Simulation summary

Calculations on the [Ti(C6H7O7)(OH)(H2O)3]²⁺ complex in water (distorted octahedral, singlet, ligand bound by 1 alcohol O and 1 carboxyl O, protonated at carboxyl O ×3; ligand, in any protonation state: citrate) with B3LYP-D4/C-PCM with no outer waters yield a bond length from Ti to the ligand's alcohol O of 1.789 Å, a distance from the Ti center to the coordinated carboxyl oxygen of 2.130 angstrom, a Ti–O(hydroxo) bond length of 1.771 angstrom, a shortest titanium–water bond length of 2.038 angstrom and a longest Ti–OH2 bond length of 2.100 angstrom.
Calculations on aqueous [Ti(C6H5O7)(OH)3]²⁻ (distorted octahedral, singlet, ligand bound by 1 alcohol O and 2 carboxyl O, protonated at carboxyl O; ligand, in any protonation state: citrate) with B3LYP-D4/C-PCM with no outer waters yield a bond length from Ti to the ligand's alcohol O of 1.979 Å, a min. Ti–O bond length (ligand carboxyl O) of 2.131 angstrom, a length of the longest titanium–carboxyl oxygen bond of 2.136 angstrom, a shortest bond distance r(Ti–OH) of 1.869 angstrom and a length of the longest titanium–hydroxide bond of 1.879 angstrom.